DFT-r2SCAN run on CoFeTaSc (space group F-43m) finished: scandium 3d occupation number per atom = 2.0, mean energy of the filled scandium 3d states measured from the Fermi level = -2.21 eV, tantalum 5d occupation number per atom = 4.0, mean energy of the filled tantalum 5d states measured from the Fermi level = -2.50 eV, iron 3d occupation number per atom = 6.9, mean energy of the filled iron 3d states measured from the Fermi level = -1.64 eV
r2SCAN+rVV10 run on InScBa2S5 (space group Cmc21) finished: sulfur 3p occupation number per atom = 5.0, occupied S 3p band centre relative to the VBM = -1.60 eV
DFT-r2SCAN run on Ti3Co5P4 (space group Pm) finished: titanium 3d occupation number per atom = 3.1, mean energy of the filled titanium 3d states measured from the Fermi level = -2.57 eV, cobalt 3d occupation number per atom = 7.9, mean energy of the filled cobalt 3d states measured from the Fermi level = -2.34 eV, phosphorus 3p occupation number per atom = 3.8, mean energy of the filled phosphorus 3p states measured from the Fermi level = -5.37 eV
r2SCAN+rVV10 run on C9H6EuN3O7 (space group P-1) finished: oxygen 2p occupation number per atom = 4.7, occupied O 2p band centre relative to the VBM = -3.81 eV, nitrogen 2p occupation number per atom = 3.3, occupied N 2p band centre relative to the VBM = -4.74 eV, hydrogen 1s occupation number per atom = 0.5, occupied H 1s band centre relative to the VBM = -6.73 eV
DFT-r2SCAN run on RhNiMo (space group Imm2) finished: molybdenum 4d occupation number per atom = 5.2, mean energy of the filled molybdenum 4d states measured from the Fermi level = -2.97 eV, nickel 3d occupation number per atom = 8.8, mean energy of the filled nickel 3d states measured from the Fermi level = -1.89 eV, rhodium 4d occupation number per atom = 8.2, mean energy of the filled rhodium 4d states measured from the Fermi level = -3.17 eV
r2SCAN+rVV10 run on C25H30Cl2FeN6O8 (space group P1) finished: nitrogen 2p occupation number per atom = 3.4, occupied N 2p band centre relative to the VBM = -5.52 eV, hydrogen 1s occupation number per atom = 0.6, occupied H 1s band centre relative to the VBM = -6.14 eV, iron 3d occupation number per atom = 6.6, occupied Fe 3d band centre relative to the VBM = -0.74 eV
DFT-r2SCAN run on Gd3YV4O16 (space group C222) finished: gadolinium 5d occupation number per atom = 1.1, occupied Gd 5d band centre relative to the VBM = -2.52 eV, gadolinium 4f occupation number per atom = 7.1, occupied Gd 4f band centre relative to the VBM = -1.89 eV, yttrium 4d occupation number per atom = 1.1, occupied Y 4d band centre relative to the VBM = -2.52 eV
r2SCAN+U run on CuEr2Ge4O12 (space group P-1) finished: germanium 4p occupation number per atom = 1.0, occupied Ge 4p band centre relative to the VBM = -4.25 eV, oxygen 2p occupation number per atom = 5.0, occupied O 2p band centre relative to the VBM = -2.50 eV
r2SCAN+U run on FeZnBiLaO6 (space group Pc) finished: bismuth 6p occupation number per atom = 1.2, occupied Bi 6p band centre relative to the VBM = -4.58 eV, zinc 3d occupation number per atom = 9.9, occupied Zn 3d band centre relative to the VBM = -5.55 eV, iron 3d occupation number per atom = 5.7, occupied Fe 3d band centre relative to the VBM = -6.00 eV
DFT-r2SCAN run on Be3Co (space group I4/mmm) finished: cobalt 3d occupation number per atom = 7.8, mean energy of the filled cobalt 3d states measured from the Fermi level = -2.63 eV
r2SCAN+rVV10 run on KHfPS5 (space group C2/m) finished: potassium 3p occupation number per atom = 6.0, occupied K 3p band centre relative to the VBM = -12.63 eV, hafnium 5d occupation number per atom = 2.6, phosphorus 3p occupation number per atom = 2.8, sulfur 3p occupation number per atom = 4.6, occupied S 3p band centre relative to the VBM = -2.03 eV
r2SCAN+rVV10 run on C11H7Cl3N2O (space group P-1) finished: carbon 2p occupation number per atom = 2.6, occupied C 2p band centre relative to the VBM = -5.25 eV, hydrogen 1s occupation number per atom = 0.7, occupied H 1s band centre relative to the VBM = -6.49 eV, oxygen 2p occupation number per atom = 4.6, occupied O 2p band centre relative to the VBM = -3.39 eV
DFT-r2SCAN run on InAu4La2Si3 (space group P-4m2) finished: lanthanum 5d occupation number per atom = 2.2, mean energy of the filled lanthanum 5d states measured from the Fermi level = -2.75 eV, lanthanum 4f occupation number per atom = 0.2, mean energy of the filled lanthanum 4f states measured from the Fermi level = -2.08 eV, gold 5d occupation number per atom = 9.5, mean energy of the filled gold 5d states measured from the Fermi level = -5.51 eV
DFT-r2SCAN run on TbIrIn (space group P-62m) finished: terbium 5d occupation number per atom = 2.1, mean energy of the filled terbium 5d states measured from the Fermi level = -2.64 eV, iridium 5d occupation number per atom = 8.2, mean energy of the filled iridium 5d states measured from the Fermi level = -2.34 eV, indium 5s occupation number per atom = 1.1, mean energy of the filled indium 5s states measured from the Fermi level = -6.11 eV
r2SCAN+rVV10 run on C12H12N10O10S2Zn (space group P-1) finished: zinc 3d occupation number per atom = 10, occupied Zn 3d band centre relative to the VBM = -4.38 eV, carbon 2p occupation number per atom = 2.7, occupied C 2p band centre relative to the VBM = -5.10 eV, oxygen 2p occupation number per atom = 4.6, occupied O 2p band centre relative to the VBM = -3.69 eV
DFT-r2SCAN run on InZnMg2 (space group Pmmm) finished: zinc 3d occupation number per atom = 10, mean energy of the filled zinc 3d states measured from the Fermi level = -7.51 eV, indium 5s occupation number per atom = 1.5, mean energy of the filled indium 5s states measured from the Fermi level = -5.65 eV, indium 5p occupation number per atom = 3.2, mean energy of the filled indium 5p states measured from the Fermi level = -3.06 eV
DFT-r2SCAN run on La2C2Te (space group C2/c) finished: lanthanum 5d occupation number per atom = 1.9, mean energy of the filled lanthanum 5d states measured from the Fermi level = -3.11 eV, lanthanum 4f occupation number per atom = 0.2, mean energy of the filled lanthanum 4f states measured from the Fermi level = -2.27 eV, carbon 2p occupation number per atom = 3.0, mean energy of the filled carbon 2p states measured from the Fermi level = -4.43 eV
DFT-r2SCAN run on Ga4Zn7Ag (space group P-3m1) finished: silver 4d occupation number per atom = 9.9, mean energy of the filled silver 4d states measured from the Fermi level = -5.25 eV, zinc 3d occupation number per atom = 10, mean energy of the filled zinc 3d states measured from the Fermi level = -7.83 eV, gallium 4s occupation number per atom = 1.4, mean energy of the filled gallium 4s states measured from the Fermi level = -6.05 eV
DFT-r2SCAN run on Ga4FeY (space group P21/m) finished: yttrium 4d occupation number per atom = 2.2, mean energy of the filled yttrium 4d states measured from the Fermi level = -2.71 eV, iron 3d occupation number per atom = 6.9, mean energy of the filled iron 3d states measured from the Fermi level = -2.28 eV, gallium 4s occupation number per atom = 1.1, mean energy of the filled gallium 4s states measured from the Fermi level = -6.50 eV
DFT-r2SCAN run on Ir5La2Si4 (space group Fmmm) finished: silicon 3p occupation number per atom = 2.7, mean energy of the filled silicon 3p states measured from the Fermi level = -4.53 eV
DFT-r2SCAN run on AlYLaSi (space group Amm2) finished: aluminum 3p occupation number per atom = 2.2, mean energy of the filled aluminum 3p states measured from the Fermi level = -2.31 eV, silicon 3p occupation number per atom = 3.1, mean energy of the filled silicon 3p states measured from the Fermi level = -2.44 eV
DFT-r2SCAN run on InCu10La (space group Pmmm) finished: lanthanum 5d occupation number per atom = 2.5, mean energy of the filled lanthanum 5d states measured from the Fermi level = -3.01 eV, lanthanum 4f occupation number per atom = 0.2, mean energy of the filled lanthanum 4f states measured from the Fermi level = -2.35 eV, copper 3d occupation number per atom = 9.8, mean energy of the filled copper 3d states measured from the Fermi level = -3.21 eV
r2SCAN+U run on Cr3B7O13F (space group F-43c) finished: chromium 3d occupation number per atom = 4.4, occupied Cr 3d band centre relative to the VBM = -1.21 eV, boron 2p occupation number per atom = 1.1, occupied B 2p band centre relative to the VBM = -8.02 eV, oxygen 2p occupation number per atom = 4.9, occupied O 2p band centre relative to the VBM = -5.88 eV
r2SCAN+rVV10 run on C32H26CrN6S8 (space group P-1) finished: nitrogen 2p occupation number per atom = 3.6, occupied N 2p band centre relative to the VBM = -4.96 eV, hydrogen 1s occupation number per atom = 0.6, occupied H 1s band centre relative to the VBM = -6.44 eV, chromium 3d occupation number per atom = 4.3, occupied Cr 3d band centre relative to the VBM = -3.25 eV